Calculated properties

At the G0W0@ωB97X-D3(BJ)//ωB97X-D3(BJ) level, gaseous ZnEt(SiMe3) (name: ethyl(trimethylsilyl)zinc) (remark: not checked against measurements) shows an IE of occupied level 2, numbered from the top with degenerate levels merged of 10.4 eV, an IE of occupied level 3, numbered from the top with degenerate levels merged of 10.7 eV, an IE of occupied level 4, numbered from the top with degenerate levels merged of 12.1 eV, an IE of occupied level 5, numbered from the top with degenerate levels merged of 12.4 eV, an IE of occupied level 6, numbered from the top with degenerate levels merged of 13.6 eV and an IE of occupied level 7, numbered from the top with degenerate levels merged of 14.1 eV. At the G0W0@ωB97X-D3(BJ)//ωB97X-D3(BJ) level, gaseous SnH3Me (name: trihydrido(methyl)tin) (remark: not checked against measurements) shows an IE of occupied level 2, numbered from the top with degenerate levels merged of 11.6 eV, an IE of occupied level 3, numbered from the top with degenerate levels merged of 14.4 eV, an IE of occupied level 4, numbered from the top with degenerate levels merged of 16.8 eV and an IE of occupied level 5, numbered from the top with degenerate levels merged of 22.5 eV. At the G0W0@ωB97X-D3(BJ)//ωB97X-D3(BJ) level, gaseous SnH(NH2)3 (name: triamidohydridotin) (remark: not checked against measurements) shows an IE of occupied level 2, numbered from the top with degenerate levels merged of 9.7 eV, an IE of occupied level 3, numbered from the top with degenerate levels merged of 10.5 eV, an IE of occupied level 4, numbered from the top with degenerate levels merged of 12.0 eV, an IE of occupied level 5, numbered from the top with degenerate levels merged of 12.9 eV, an IE of occupied level 6, numbered from the top with degenerate levels merged of 13.3 eV and an IE of occupied level 7, numbered from the top with degenerate levels merged of 16.2 eV.